At the LAK on r2SCAN geometries level, an O atom (bonded to 2 Ga and 1 Zn at 1.81 to 1.95 Å) in low-density a-InGaZnO4 model with ρ = 5.24 g·cm⁻³ (sample 1, generated by quenching, no defect introduced) (remark: such values missed their lab check; a learned potential made the glass) shows a ¹⁷O C_Q of 4.79 MHz.
At the HSE06 on r2SCAN geometries level, an O atom (bonded to 4 In; 3.03 Å from the defect) at interstitial H (charge -1; as H on metal; nearest metals In at 1.8 Å, Zn at 1.9 Å, In at 2.5 Å, In at 2.8 Å and Zn at 2.8 Å) in amorphous In-Zn mixed oxide with a molar In-to-Zn ratio of 1:1 (remark: such values missed their lab check; a learned potential made the glass; usually not the lowest form at this charge) shows a ¹⁷O C_Q of 2.56 MHz.
At the DFT-r2SCAN level, an O atom (bonded to 3 In and 1 Zn; to 2 In and 1 Zn without the defect; 2.89 Å from the defect) at an O vacancy (charge +2; the missing O was bonded to 1 In and 3 Zn; nearest metals Zn at 2.2 Å, In at 2.3 Å, Zn at 2.5 Å, Zn at 2.5 Å and Zn at 3.4 Å) in amorphous In-Ga-Zn oxide (In:Ga:Zn = 3:1:2) (remark: such values missed their lab check; a learned potential made the glass) shows a ¹⁷O C_Q of 3.69 MHz and an electric-field-gradient (EFG) asymmetry η of 0.59.
At the HSE06 on r2SCAN geometries level, an O atom (bonded to 1 In and 2 Ga; 3.71 Å from the defect) at interstitial H (charge +1; as a hydroxyl; nearest metals Ga at 2.4 Å, Ga at 2.5 Å, Ga at 2.8 Å, Ga at 2.8 Å and In at 3.2 Å) in In-Ga-Zn oxide (amorphous, 2:3:1 metal atomic ratio) (remark: such values missed their lab check; a learned potential made the glass) shows a ¹⁷O C_Q of 5.43 MHz.